DFT results

When a single Rh adatom at an A step (with a square microfacet) of Hf(0001) is calculated with transition-state theory on PBEsol (remark: the same calculation in r2SCAN+rVV10 missed its lab check on barriers), the terrace hopping rate per path at 25 °C is 180000 s⁻¹, the terrace hopping rate per path at 100 °C is 5e+06 s⁻¹, the terrace hopping rate per path at 250 °C is 2.3e+08 s⁻¹ and the terrace hopping rate per path at 400 °C is 1.9e+09 s⁻¹.
When a single molybdenum adatom at the B-type step edge, with its triangular microfacet, on silver (111) is calculated with transition-state theory on RPBE with r2SCAN+rVV10's prefactor (remark: the same calculation in r2SCAN+rVV10 missed its lab check on barriers; the adatom is metastable, as it's lower once it enters or rearranges the surface; only a scale, as the barrier is under 3 kT), the terrace hopping rate per path at 25 °C is 5.8e+11 s⁻¹, the terrace hopping rate per path at 100 °C is 6.6e+11 s⁻¹, the terrace hopping rate per path at 250 °C is 7.7e+11 s⁻¹ and the terrace hopping rate per path at 400 °C is 8.3e+11 s⁻¹.